First-principles data

SnZr3 (P63/mmc) was studied in WC, where its density of states within about 0.4 eV of the Fermi level equals 0.996 states/eV per atom.
Within PET-OMat-S (machine-learned potential), Ir3SiGe (P2/m) (SL with (m, n) = (1, 1)) is found to have an energy of formation of -0.37 eV per atom.
Within PET-MAD-S 1.6 (machine-learned potential), Pt2Nb3Ta3 (R32) (SL with (m, n) = (1, 1)) is found to have a bulk modulus of 177 GPa.
Within SevenNet-l3i5 (machine-learned potential), Hf2ScAs (Cmcm) is found to have a volume of 20.8 Å³ per atom.
Within v2-sregTM, GaSc2S (P63/mmc) is found to have a density of states within about 0.4 eV of the Fermi level of 0.524 states/eV per atom.
Within PBEsol+DMFT, TaNbGa (I4mm) is found to have a largest lasting moment of a d shell in the paramagnet of 0.123 μB, a largest instantaneous moment of a d shell of 1.733 μB and a mass enhancement of the quasiparticles of 1.064.
Within MACE-MPA-0 (machine-learned potential), NiCuCo4Ru6 (P3m1) (SL with (m, n) = (1, 1)) is found to have a bulk modulus of 228 GPa.
Within mBEEF, AuCdTi4 (P4/mmm) (SL with (m, n) = (1, 1)) (remark: doubtful: it includes the strain energy of another functional's geometry) is found to have an energy of formation of -0.27 eV per atom.